Calculated properties

amorphous SiO2 surface with an OH density of 4.1 nm⁻², benzenethiol adsorbed, cell footprint 1.45 nm²
functional: r2SCAN+rVV10
remark: not checked against measurements; one patch of a glass that a learned potential made; the slab has a lower form
ΔE_ads for the molecularly adsorbed state (negative = stable): -0.94 eV

atomic I adsorbate/tetragonal MoSi2(112) (Si-terminated)
functional: r2SCAN+rVV10//rev-vdW-DF2
remark: the same calculation in rev-vdW-DF2 missed its lab check
adsorption energy E_ads (negative = bound): -2.79 eV
reaction energy of formation from gaseous HI and gaseous H2: -1.70 eV

interfacial Co at coincident Cu(111)/w-AlN(000-1) (N-terminated), ground-state interstitial site, one solute per 0.72 nm² of interface, 13:9 surface-cell match, rotation angle 13.9°, AlN under -2.2% and -2.2% in-plane strain
functional: r2SCAN
remark: not checked against measurements; an idealized interface, with no sites tried inside the AlN
E_seg vs. substitutional solute in bulk Cu (E_seg < 0: segregation favored): -0.13 eV

α-Al2O3(0001), hydroxylated, 15.3 bridging OH groups/nm², reaction O-H* + O-TiCl3* → (O)2TiCl2* + HCl (later ligand exchange; following O-H* + TiCl4 → O-TiCl3* + HCl; the grafted Ti is bonded to one O and two OH of the surface), cell cross-section 1.37 nm² parallel to the surface
functional: rev-vdW-DF2//r2SCAN+rVV10
remark: r2SCAN+rVV10 missed its lab check on barriers
forward activation energy: 0.99 eV
energy barrier of the reverse surface reaction, from adsorbed products: 0.31 eV
overall activation energy, largest rise from any state to a later one, with desorption included: 1.22 eV

aqueous etch step in which water, assisted by HF, cleaves the Si-Si bond of the Si cluster model Si(OH)3-SiH3, plus 3 explicit H2O, etchant conc. 1 M, proceeding associatively
functional: PBE0-D3(BJ)/SMD//B3LYP-D4
remark: this method missed its lab check
largest free energy barrier at 25 °C measured from the reactants or any preceding minimum: 101.9 kJ mol⁻¹
log10 of the reaction rate per bond in 1/s from the Eyring equation at 25 °C with 1 M etchant: -5.1

orthorhombic palladium monogermanide (Pnma), [100](010) slip, interplanar spacing at the slip plane 1.78 Å, lattice parameters b < a < c
functional: LDA on r2SCAN geometries
remark: not checked against measurements
unstable stacking fault energy γ_usf with relaxation only normal to the slip plane: 1416 mJ/m²

orthorhombic SrAg2 (Imma), r2SCAN-optimized geometry with lattice parameters a < b < c
functional: HSE06
specific Sharvin conductance, (001) plane: 0.410 ×10¹⁵ S/m²
specific Sharvin conductance, (100) plane: 0.439 ×10¹⁵ S/m²
specific Sharvin conductance, (010) plane: 0.352 ×10¹⁵ S/m²
specific Sharvin conductance, (110) plane: 0.448 ×10¹⁵ S/m²
specific Sharvin conductance, (101) plane: 0.442 ×10¹⁵ S/m²
specific Sharvin conductance, (011) plane: 0.385 ×10¹⁵ S/m²

gaseous ICl, name: iodine monochloride
functional: PBE0-D3(BJ)//ωB97X-D3(BJ)
remark: not checked against measurements
ionization energy without geometry relaxation: 9.93 eV
adiabatic IP: 9.89 eV
VEA: 1.37 eV
adiabatic electron affinity: 2.54 eV
anion VDE: 3.54 eV

NH2- and NH-covered beta-phase Si3N4(0001) (6.0 and 6.0 per nm², respectively), C atom (in C5H13O2Si; bonded to 2 H and 2 C) of the adsorbed product of the step N-H* + Si(nPr)(OMe)3 → N-Si(nPr)(OMe)2* + MeOH, adsorbed at a surface density of 0.67 × 10¹⁴ per cm²
functional: r2SCAN+rVV10
remark: the product may have lower forms
d_C-H: 1.09 Å
shortest C-C bond distance: 1.52 Å
maximum bond distance r_max(C–C): 1.53 Å
z coordinate relative to the highest non-hydrogen atom of the slab without adsorbate: 2.6 Å

W(110)-(2×1)-O (0.5 ML, threefold hollow sites), reaction aniline → NHPh* + H* (by N-H scission, with the H going to the surface's O), cell footprint 1.13 nm²
functional: RPBE//r2SCAN+rVV10
remark: not checked against measurements
reaction energy to the adsorbed products relative to the separated reactants (annealed surface): 0.74 eV

hydroxylated (111) surface of MgO with a bridging OH coverage of 13.1 nm⁻², surface O atom (bonded to 3 Mg, and to Si of the adsorbate; 0.2 Å above the adsorbate-free surface's top heavy atom) beside the adsorbed product of the step O-H* + SiMe3(NMe2) → O-SiMe3* + HNMe2, adsorbed at a surface density of 1.09 × 10¹⁴ per cm²
functional: r2SCAN ΔSCF on r2SCAN+rVV10 geometries
remark: its lab check passed, but had no case like this; the product may have lower forms
O 1s XPS binding energy referred to the vacuum level of the surface before adsorption and calibrated to a single measured peak: 533.70 eV
O 1s core-level shift with respect to the substrate line: 1.47 eV
initial-state component of the O 1s binding energy shift with respect to the substrate line: 1.31 eV
final-state term of ΔEB(O 1s) relative to the substrate peak: 0.16 eV

an isolated pair of neutral Y atoms, lowest electronic state found, spin-unrestricted
functional: scalar-relativistic r2SCAN
⟨S²⟩ at 1.3 Å: 6.01
⟨S²⟩ at 1.4 Å: 6.01
⟨S²⟩ at 1.5 Å: 6.01
⟨S²⟩ at 1.6 Å: 6.01
⟨S²⟩ at 1.8 Å: 6.02
⟨S²⟩ at 2 Å: 0.00

the gas-phase dissociative ionization e⁻ + PbH3 → PbH2⁺ (as loosely held pieces) + H + 2 e⁻
functional: r2SCAN-D4//ωB97X-D3(BJ)
remark: not checked against measurements
thermodynamic energy threshold E_thr at 0 K: 8.22 eV

one added water molecule (whole or as two hydroxyls) in amorphous In-Zn oxide (In:Zn = 1:2), at a site beside a void where it rests at charge 0 as two hydroxyls, with O bonded to Zn at 1.95 Å, In at 2.19 Å, Zn at 2.29 Å, and O bonded to Zn at 1.96 Å, Zn at 1.98 Å, Zn at 2.46 Å, Fermi level at the conduction band minimum, against water vapour
functional: HISS
remark: a learned potential made the glass; not checked against measurements, and a related check on crystals missed; without dispersion; one site in one model
formation energy at charge 0: -1.02 eV

reactant complex of the gas-phase reaction Si(CH3)3(N(CH3)2) + B(OH)(OSiH3)2 → Si(CH3)3(OB(OSiH3)2) + HN(CH3)2, singlet; second reactant: a molecular model of boron's hydroxyl; surface modeled: silica
functional: PBE0-D3(BJ)//ωB97X-D3(BJ)
remark: not checked against measurements
ΔH(298 K) relative to separated reactants: -44.2 kJ mol⁻¹

amorphous Ga2O3 (a-Ga2O3), O atom (bonded to 3 Ga; 2.41 Å from the defect) at interstitial H (charge -1; as H on metal; nearest metals Ga at 1.6 Å, Ga at 2.0 Å, Ga at 2.7 Å, Ga at 2.8 Å and Ga at 3.2 Å)
functional: LAK on r2SCAN geometries
remark: such values missed their lab check; a learned potential made the glass; usually not the lowest form at this charge
¹⁷O quadrupolar coupling constant C_Q: 5.23 MHz

gaseous Zr(iPr)(OMe)3⁻, doublet, anion of: isopropyltrimethoxozirconium
functional: ωB97X-D3(BJ)
remark: the ion is at best metastable
stockholder (Hirshfeld) charge on Zr: 0.46 e
q_Hirshfeld(iPr): -0.39 e
lowest Hirshfeld group charge among the methoxy ligands: -0.36 e
maximum Hirshfeld group charge q(OMe) of an individual methoxo ligand: -0.35 e
Hirshfeld spin population on the Zr atom: 0.82
Hirshfeld spin population on the isopropyl ligand: 0.05

Si_3≡C• defect near the interface of SiO2 on the polar faces of 4H-SiC, 0.8 Å into the 4H-SiC from interface 2, the C face, (000-1), of 4H-SiC against SiO2, total charge 0, reaction: C• + HF → C-F + H
functional: r2SCAN + transition-state theory with a kT/h prefactor
remark: one path at one site in one model; not checked against measurements
log10 of the ZPE-corrected forward rate constant in s⁻¹ at 125 °C: -16.0
log10 of the ZPE-corrected forward rate constant in s⁻¹ at 400 °C: -3.9
log10(k_rev/s⁻¹) with zero-point energy correction at 125 °C: 1.2
log10(k_rev/s⁻¹) with zero-point energy correction at 400 °C: 6.2

low-density non-crystalline InGaZnO4 (mass density 5.53 g/cm³), Ga atom (bonded to 4 O at 1.83 to 1.90 Å), undefected host, quenched structure no. 8
functional: r2SCAN
remark: such values missed their lab check; a learned potential made the glass
nuclear quadrupole coupling constant C_Q of ⁷¹Ga: -23.4 MHz
electric-field-gradient (EFG) asymmetry η: 0.55

baddeleyite (zirconium(IV) oxide), substitutional Ge on the Zr site
functional: r2SCAN with HSE06 band edges
remark: such peaks were too low in GaN
photoluminescence peak energy for radiative recombination of a valence-band hole with the defect in charge state -2: 2.58 eV

cubic OsAl (Pm-3m), interstitial B (B_i) diffusion, at the top of the highest barrier on the 3D diffusion pathway, 4 Os and 1 Al neighboring B
functional: r2SCAN
lower B vibrational frequency ħω normal to the jump path in a rigid host lattice: 50 meV
higher vibrational energy ħω of B perpendicular to the migration path (host atoms fixed): 131 meV

bare Mo(110), surface Mo atom (bonded to 10 Mo, and to P of the adsorbate; 0.1 Å above the adsorbate-free surface's top heavy atom) beside reacted PH3 (split into P (on Mo) and 3 × H (on Mo)), coverage 0.89 per nm²
functional: r2SCAN+rVV10
remark: other products may be lower
shortest Mo-Mo bond distance: 2.71 Å
maximum bond distance r_max(Mo–Mo): 3.18 Å
d(Mo–P_ads): 2.74 Å

gaseous HfCp(NH2)3, name: triamido(cyclopentadienyl)hafnium
functional: ωB97X-D3(BJ)
largest ∠N–Hf–N: 113 degrees

vacant O site near the boundary between Al2O3 and GaN(0001), 1.1 Å inside the a-Al2O3 layer, measured from interface 2 with the N-face (000-1) of GaN, site bonded to 3 Al atoms, with the Fermi level at the GaN VBM and the O2 molecule as the chemical-potential reference
functional: r2SCAN
remark: one site in one model; the defect moves or rebonds away from this site; not checked against measurements
formation energy of the defect with charge q = 0: 6.07 eV
formation energy of the defect with charge q = -1: 9.16 eV